Computed values

Within HSE06@PBE, MgCdS2 (P3m1) (+1.5% uniaxial strain along [11-20]) is found to have a theoretical lowest direct band-gap energy E_dir of 2.806 eV.